DFT results

A surface Hf atom (bonded to 6 O, and to O of the adsorbate; 1.6 Å below the adsorbate-free surface's top heavy atom; one of 2 alike) beside the adsorbed product of the step O-Si(OEt)3* + H2O → O-Si(OH)(OEt)2* + EtOH (earlier: Si(OEt)4 binds at O-H and loses OEt as EtOH) on hydroxylated m-HfO2(-111) slab with 2.3 singly coordinated and 2.3 bridge-bonded OH groups per nm² of surface (coverage = 0.76/nm2) was studied in PBEsol ΔSCF on r2SCAN+rVV10 geometries (remark: its lab check passed, but had no case like this; its calibration, in a metal, may not carry over; the product may have lower forms; less sure for a transition metal in a compound), where its core-level Hf 4f7/2 binding energy (from the vacuum level of the adsorbate-free surface, calibrated to one measured line) equals 21.15 eV.